1. perovskite scandium chromite: r2SCAN+U c<sub>v</sub> at 298 K 0.630 J g⁻¹ K⁻¹
2. Yb<sub>2</sub>O<sub>2</sub>(CN<sub>2</sub>) (space group P-3m1): r2SCAN meta-GGA c<sub>v</sub> at 298 K 0.304 J g⁻¹ K⁻¹
3. SrCaCoN2 (space group C2/m): r2SCAN meta-GGA c<sub>v</sub> at 298 K 0.488 J g⁻¹ K⁻¹
4. ε-iron oxyhydroxide: r2SCAN+U c<sub>v</sub> at 298 K 0.683 J g⁻¹ K⁻¹
5. Ga<sub>2</sub>AlCrS<sub>6</sub> (space group C2/c): r2SCAN meta-GGA c<sub>v</sub> at 298 K 0.531 J g⁻¹ K⁻¹
6. BaSrSiS4 (space group P21/m): r2SCAN+rVV10 c<sub>v</sub> at 298 K 0.407 J g⁻¹ K⁻¹
7. Zn<sub>3</sub>In<sub>2</sub>F<sub>8</sub> (space group C2/m): r2SCAN+rVV10 c<sub>v</sub> at 298 K 0.501 J g⁻¹ K⁻¹
8. HgBeSe2 (space group Pna21): r2SCAN meta-GGA c<sub>v</sub> at 298 K 0.243 J g⁻¹ K⁻¹
9. CsAuO (space group I4/mmm): r2SCAN+rVV10 c<sub>v</sub> at 298 K 0.193 J g⁻¹ K⁻¹
10. Y2Ge2O7 (space group P43212): r2SCAN meta-GGA c<sub>v</sub> at 298 K 0.470 J g⁻¹ K⁻¹
11. LiBaAgGeS<sub>4</sub> (space group I-4): r2SCAN meta-GGA c<sub>v</sub> at 298 K 0.401 J g⁻¹ K⁻¹
12. Nd<sub>2</sub>MgRuO<sub>6</sub> (space group P2<sub>1</sub>/c): r2SCAN meta-GGA c<sub>v</sub> at 298 K 0.387 J g⁻¹ K⁻¹
13. C<sub>14</sub>H<sub>10</sub>Li<sub>2</sub>O<sub>6</sub> (space group P2<sub>1</sub>/c): r2SCAN+rVV10 c<sub>v</sub> at 298 K 1.15 J g⁻¹ K⁻¹
14. ZnBeS<sub>2</sub> (space group Pmn2<sub>1</sub>): r2SCAN meta-GGA c<sub>v</sub> at 298 K 0.591 J g⁻¹ K⁻¹
15. half-Heusler TiPdSn: r2SCAN meta-GGA c<sub>v</sub> at 298 K 0.258 J g⁻¹ K⁻¹
16. cubic Mg<sub>3</sub>B<sub>7</sub>O<sub>13</sub>Br boracite: r2SCAN meta-GGA c<sub>v</sub> at 298 K 0.733 J g⁻¹ K⁻¹
17. LiYb<sub>2</sub>Cl<sub>5</sub> (space group C2/c): r2SCAN meta-GGA c<sub>v</sub> at 298 K 0.357 J g⁻¹ K⁻¹
18. NaTlAc2Te4 (space group P2/m): r2SCAN+rVV10 c<sub>v</sub> at 298 K 0.165 J g⁻¹ K⁻¹
19. La6Al2GeS14 (space group P3): r2SCAN meta-GGA c<sub>v</sub> at 298 K 0.370 J g⁻¹ K⁻¹
20. ordered In<sub>0.5</sub>Ga<sub>0.5</sub>As<sub>0.5</sub>P<sub>0.5</sub> (space group R3m): r2SCAN+rVV10 c<sub>v</sub> at 298 K 0.315 J g⁻¹ K⁻¹
21. Cu<sub>6</sub>SnO<sub>8</sub> (space group Fm-3m): r2SCAN meta-GGA c<sub>v</sub> at 298 K 0.459 J g⁻¹ K⁻¹
22. Na3Fe2S4 (space group Pnma): r2SCAN meta-GGA c<sub>v</sub> at 298 K 0.669 J g⁻¹ K⁻¹
23. CaScAlSiO6 (space group C2): r2SCAN meta-GGA c<sub>v</sub> at 298 K 0.723 J g⁻¹ K⁻¹
24. TaVO<sub>5</sub> (space group P2<sub>1</sub>/c): r2SCAN meta-GGA c<sub>v</sub> at 298 K 0.414 J g⁻¹ K⁻¹
25. Nd<sub>2</sub>SiO<sub>4</sub>Se (space group Pbcm): r2SCAN meta-GGA c<sub>v</sub> at 298 K 0.329 J g⁻¹ K⁻¹
26. Sr<sub>2</sub>BiAlS<sub>5</sub> (space group Cmc2<sub>1</sub>): r2SCAN meta-GGA c<sub>v</sub> at 298 K 0.361 J g⁻¹ K⁻¹
27. BaAgScS<sub>3</sub> (space group P2<sub>1</sub>/m): r2SCAN meta-GGA c<sub>v</sub> at 298 K 0.362 J g⁻¹ K⁻¹
28. magnesium metaphosphate (space group C2/c): r2SCAN meta-GGA c<sub>v</sub> at 298 K 0.762 J g⁻¹ K⁻¹
29. ordered Mg<sub>0.5</sub>Zn<sub>0.5</sub>Se<sub>0.5</sub>S<sub>0.5</sub> (space group P3m1): r2SCAN meta-GGA c<sub>v</sub> at 298 K 0.454 J g⁻¹ K⁻¹
30. strontium molybdate (space group P2<sub>1</sub>/c): r2SCAN meta-GGA c<sub>v</sub> at 298 K 0.463 J g⁻¹ K⁻¹
31. benzonitrile (space group Pc): r2SCAN+rVV10 c<sub>v</sub> at 298 K 1.19 J g⁻¹ K⁻¹
32. CuPtF<sub>6</sub> (space group Cc): r2SCAN meta-GGA c<sub>v</sub> at 298 K 0.438 J g⁻¹ K⁻¹